DFT results

compound & case & functional & remark & result \\
\hline
hydrogen-passivated silicon (110) surface outside the reaction site & reaction SnCl2(g) → SnCl2* (addition to dangling bonds; the Sn atom bridges the two sites) at two bonded surface atoms (bare Si and bare Si), 1.25 nm² cell & r2SCAN+rVV10 & not checked against measurements; one of the step's bonds has already formed & reactant adsorption energy (negative if bound) -1.08 eV \\
gas-phase reaction SnCpCl3 → SnCpCl2 + Cl & - & ωB97M-V//PBE0-D3(BJ) & - & bond dissociation enthalpy at 298 K 357.9 kJ mol⁻¹; reaction Gibbs free energy at 298 K and 1 bar 313 kJ mol⁻¹; reaction Gibbs free energy at 500 K and 1 bar 282 kJ mol⁻¹; reaction Gibbs free energy at 700 K and 1 bar 251 kJ mol⁻¹ \\
aqueous cleavage of the Si-N bond of Si(OPO(OH)2)(OH)2-NHSiH3 (a cluster model of nitride in phosphoric acid) by acid hydrolysis with H3O⁺ & 3 further explicit waters, etchant at 1 mol/L, associative path & LC-ωPBE-D3(BJ)/SMD//B3LYP-D4 & this method missed its lab check; ωB97M-V's Si-N barriers are far below those from measured etch rates & effective activation Gibbs energy at 25 °C (maximum rise above the lowest preceding minimum, reactants included) 23.6 kJ mol⁻¹; common logarithm of the transition-state theory (TST) rate per bond per second in 1 molar etchant at 25 °C 8.7 \\
Sn(NMe2)4 adsorbed on bare Mo(110) & coverage 0.89 per nm², intact & r2SCAN+rVV10 & at best metastable, as a reacted form is lower in r2SCAN+rVV10 & shortest Sn(adsorbate)-Mo(surface) bond length 2.91 Å; shortest N(adsorbate)-Mo(surface) bond length 2.22 Å; largest change in d(Sn–N) from the free to the adsorbed molecule 0.273 Å; largest change in d(C–H) from the free to the adsorbed molecule 0.040 Å; largest change in d(C–N) from the free to the adsorbed molecule -0.010 Å \\
a-InGaZnO$_{4}$ with interstitial O & at a site where it rests at charge 0 as a peroxide ion, with O bonded to Ga at 1.95 Å, In at 2.29 Å, and O bonded to Ga at 1.90 Å, Zn at 1.97 Å & hybrid DFT (HSE06) & a learned potential made the glass; not checked against measurements, and a related check on crystals missed; one site in one model & (0/2-) transition level above the valence band 1.64 eV \\
gas-phase reaction WF6 + Si(OH)(CH3)(OSiH3)2 → W(OSi(CH3)(OSiH3)2)F5 + HF & second reactant: a molecular model of a silanol beside a methyl; surface modeled: a low-k organosilicate & transition-state theory with Eckart tunneling on PBE0-D3(BJ)//ωB97X-D3(BJ) & not checked against measurements & decadic logarithm of the reaction rate constant in cm³ per molecule per second at 100 °C in the high-pressure limit -23.3; decadic logarithm of the reaction rate constant in cm³ per molecule per second at 200 °C in the high-pressure limit -21.8; decadic logarithm of the reaction rate constant in cm³ per molecule per second at 300 °C in the high-pressure limit -20.8; decadic logarithm of the reaction rate constant in cm³ per molecule per second at 400 °C in the high-pressure limit -20.1 \\
bare Ru(0001) slab & C atom (bonded to 2 H, C and S) of intact adsorbed HexSH, coverage 0.99 per nm² & r2SCAN ΔSCF on r2SCAN+rVV10 geometries & its lab check passed, but had no case like this; at best metastable, as a reacted form is lower & BE(C 1s) relative to the Fermi edge with single-line experimental calibration 284.96 eV \\
body-centered cubic Ta & interstitial F atom, in the lowest form on its migration path & RPBE & the same calculation in PBEsol missed its lab check & lowest principal value of the force dipole tensor (positive when it dilates the crystal) 11.0 eV; middle principal value of the elastic dipole tensor P$_{ij}$ (positive = expands the crystal) 11.0 eV; elastic dipole tensor, max. principal value (> 0 for expansion) 16.3 eV \\